Simulation summary

mBEEF predicts that a sheet of SrI2 [#166] (1L) has a CBM depth below vacuum of 2.39 eV.
r2SCAN meta-GGA predicts that a sheet of InNbO3 has a CBM depth below vacuum of 3.18 eV.
HSE06 hybrid DFT gives a RaFAt(100) slab [#129] (9.6 Å thick layer) a CBM depth below vacuum of 1.85 eV.
N12-SX predicts that a (10-10) film of PbSnS2 (roughly 8 Å in thickness, a {211} face of the cubic parent, outermost lead substituted with mercury) has a CBM depth below vacuum of 4.01 eV.
HSE03 gives a sheet of Sb2SSe2 [#160] (thickness of 3 layers) (remark: doubtful) a CBM depth below vacuum of 5.76 eV.
HSEsol predicts that the Ti_Sn defect in a sheet of HfZrSnS6 (substituted fraction x = 1/4) has a CBM depth below vacuum of 5.57 eV.
DFT (PBEsol) gives the (100) surface of In2GaAl2Sb5 [I-4m2] (8.9 Å film) a CBM depth below vacuum of 4.06 eV.
HISS gives a ScInZnSe3(110) slab [#63] (11.2 Å thick layer) a CBM depth below vacuum of 3.22 eV.